{"formula": "Pd3RhCoFe5", "sg": "P4mm", "xc": "PW91", "electronic DOS in a window of about ±0.4 eV centered on the Fermi energy [states/eV per atom]": 0.911, "spin polarisation in the vicinity of the Fermi level [%]": -51.68, "maximum local spin moment [μ_B]": 3.102}
{"formula": "NiPt2CoSi4", "sg": "Pm", "case": "Au_Ni, 1 of 4 replaced", "xc": "DFT (PBE)", "electronic DOS in a window of about ±0.4 eV centered on the Fermi energy [states/eV per atom]": 0.310}
{"formula": "TaMoS3Se", "sg": "P3m1", "xc": "DFT (PBE)", "electronic DOS in a window of about ±0.4 eV centered on the Fermi energy [states/eV per atom]": 0.352}
{"formula": "Cu2MnGaTe4", "sg": "I-4", "case": "Sn substituting for Ga, 1 in 4", "xc": "DFT (PBE)", "electronic DOS in a window of about ±0.4 eV centered on the Fermi energy [states/eV per atom]": 0.281, "spin polarisation in the vicinity of the Fermi level [%]": 64.95, "total spin magnetic moment of the cell [μ_B]": 16.97, "maximum local spin moment [μ_B]": 3.879}
{"formula": "Pb4Ag", "sg": "Ccce", "xc": "WC", "electronic DOS in a window of about ±0.4 eV centered on the Fermi energy [states/eV per atom]": 0.475}
{"formula": "Ti6CN5", "sg": "P2/m", "case": "substitutional vanadium impurity at the Ti site (site 1 of 4), doped with 16.7% vanadium", "xc": "r2SCAN meta-GGA", "electronic DOS in a window of about ±0.4 eV centered on the Fermi energy [states/eV per atom]": 0.413}
{"formula": "Hf2CN", "sg": "P-1", "xc": "r2SCAN meta-GGA", "electronic DOS in a window of about ±0.4 eV centered on the Fermi energy [states/eV per atom]": 0.210}
{"formula": "Mo2W3", "sg": "Fmmm", "case": "Nb_W (next to 2 Mo and 6 W), doped with 4.76% niobium", "xc": "r2SCAN+SOC", "electronic DOS in a window of about ±0.4 eV centered on the Fermi energy [states/eV per atom]": 0.471}
{"formula": "Pt3Cu2La", "sg": "Cmmm", "xc": "DFT (PBEsol)", "electronic DOS in a window of about ±0.4 eV centered on the Fermi energy [states/eV per atom]": 0.440, "formation energy referenced to the P6/mmm phases of LaCu5 and LaPt5 [meV per atom]": -124.5}
{"formula": "TaVSe4", "sg": "P-6m2", "case": "Sb_Se (next to 3 V), 25% Sb doping, -0.8% biaxial strain in the (0001) plane", "xc": "PBE+D3(BJ)", "electronic DOS in a window of about ±0.4 eV centered on the Fermi energy [states/eV per atom]": 0.727, "spin polarisation in the vicinity of the Fermi level [%]": 9.47, "total spin magnetic moment of the cell [μ_B]": 1.047, "maximum local spin moment [μ_B]": 1.007}
{"formula": "rock-salt SnSb", "sg": "Fm-3m", "xc": "DFT-LDA", "electronic DOS in a window of about ±0.4 eV centered on the Fermi energy [states/eV per atom]": 0.480}
{"formula": "Ti2SiGe", "sg": "Pmmm", "case": "neutral V_Si, 32-atom supercell", "xc": "DFT (PBEsol)", "electronic DOS in a window of about ±0.4 eV centered on the Fermi energy [states/eV per atom]": 0.736}
{"formula": "Al2Fe6C", "sg": "P4/mmm", "case": "Mn_Fe (14-fold site), 1 of 24 replaced", "xc": "r2SCAN meta-GGA", "electronic DOS in a window of about ±0.4 eV centered on the Fermi energy [states/eV per atom]": 0.669, "spin polarisation in the vicinity of the Fermi level [%]": -37.20, "total spin magnetic moment of the cell [μ_B]": 54.25, "maximum local spin moment [μ_B]": 2.700}
{"formula": "L21-AlNi2Ti", "case": "neutral V_Ni, 32-atom supercell", "xc": "DFT (PBEsol)", "electronic DOS in a window of about ±0.4 eV centered on the Fermi energy [states/eV per atom]": 0.778}
{"formula": "C16 FeZr2", "case": "Cu_Fe, 1 of 8 replaced", "xc": "r2SCAN meta-GGA", "electronic DOS in a window of about ±0.4 eV centered on the Fermi energy [states/eV per atom]": 0.941}
{"formula": "L1₁-ordered CuPt", "xc": "LAK", "electronic DOS in a window of about ±0.4 eV centered on the Fermi energy [states/eV per atom]": 0.464}